{"formula": "Ga1 In1 O4 Zn1", "sg": "P2/m, No. 10", "case": "O interstitial next to an O interstitial, Ga and Zn ordered in rows, charge -2, on the O site with 2 Ga at 1.89 to 1.90 Å and 2 Zn at 1.99 to 2.34 Å, atom: Ga with 6 O at 1.85 to 2.25 Å, 1.9 Å from the defect", "xc": "r2SCAN ΔSCF", "remark": "such values missed their lab check, which had only other elements", "Ga 2p XPS chemical shift relative to the defect-free host [eV]": -1.35, "Ga 2p BE shift due to initial-state effects, relative to the perfect lattice [eV]": -1.35, "core-hole screening component of the gallium 2p XPS chemical shift vs. the defect-free crystal [eV]": 0.00}
{"formula": "β-Ga2O3", "sg": "C2/m", "case": "vacancy of Ga, charge -3, on the Ga site with 4 O at 1.84 to 1.87 Å, atom: Ga with 6 O at 1.94 to 2.01 Å, part of the defect", "xc": "PBEsol ΔSCF on r2SCAN geometries", "remark": "such values missed their lab check, which had only other elements", "Ga 2p BE shift referenced to the mean over Ga sites in the pristine host [eV]": -1.81}
{"formula": "zinc-blende GaAs", "sg": "F-43m, No. 216", "case": "interstitial N, charge -1, atom: Ga with 1 N at 1.91 Å and 4 As at 2.42 to 2.69 Å, 1.9 Å from the defect", "xc": "PBEsol ΔSCF on r2SCAN geometries", "remark": "such values missed their lab check, which had only other elements; one k-point can split like atoms by about 0.3 eV", "Ga 2p XPS chemical shift relative to the defect-free host [eV]": -0.47}